First-principles data

Calculations on N2SeZr2 (P6_3/mmc) with QSGW with the vertex yield a bandgap Eg (QSGW + vertex) of 1.51 eV and a lowest direct QP bandgap (QSGW incl. vertex correction) of 2.80 eV.
Calculations on AgInGeSe4 (I-4) with QSGW with the vertex yield a bandgap Eg (QSGW + vertex) of 2.18 eV and a lowest direct QP bandgap (QSGW incl. vertex correction) of 2.18 eV. As measured, AgInGeSe4 (tetragonal) has a band gap of 1.58 eV.
Calculations on tetragonal barium peroxide (I4/mmm) with QSGW with the vertex yield a bandgap Eg (QSGW + vertex) of 5.57 eV and a lowest direct QP bandgap (QSGW incl. vertex correction) of 5.57 eV.
Calculations on Al2WO6 (P-31m) with QSGW with the vertex yield a bandgap Eg (QSGW + vertex) of 4.94 eV and a lowest direct QP bandgap (QSGW incl. vertex correction) of 5.35 eV.
Calculations on zinc thioaluminate (ZnAl2S4) (Fd-3m) with QSGW with the vertex yield a bandgap Eg (QSGW + vertex) of 4.25 eV and a lowest direct QP bandgap (QSGW incl. vertex correction) of 4.28 eV. In the lab, it shows a band gap of 3.42 eV (spinel).
With QSGW with the vertex, we obtain for SiTeS (P21/c) a bandgap Eg (QSGW + vertex) of 3.37 eV and a lowest direct QP bandgap (QSGW incl. vertex correction) of 3.47 eV.
Calculations on O5Pb3Si (P2_1) with QSGW with the vertex yield a bandgap Eg (QSGW + vertex) of 4.38 eV and a lowest direct QP bandgap (QSGW incl. vertex correction) of 4.46 eV.
With QSGW with the vertex, we obtain for MoN3Y (C2/c) a bandgap Eg (QSGW + vertex) of 3.40 eV and a lowest direct QP bandgap (QSGW incl. vertex correction) of 3.58 eV.
Calculations on AgBaFTe (P4/nmm) with QSGW with the vertex yield a bandgap Eg (QSGW + vertex) of 3.08 eV and a lowest direct QP bandgap (QSGW incl. vertex correction) of 3.08 eV.
With QSGW with the vertex, we obtain for LN-type zinc metastannate a bandgap Eg (QSGW + vertex) of 4.37 eV and a lowest direct QP bandgap (QSGW incl. vertex correction) of 4.37 eV. In the lab, it shows a band gap of 3.4 eV.
Calculations on Ga2S2Te (I4_1md) with QSGW with the vertex yield a bandgap Eg (QSGW + vertex) of 3.66 eV and a lowest direct QP bandgap (QSGW incl. vertex correction) of 3.77 eV.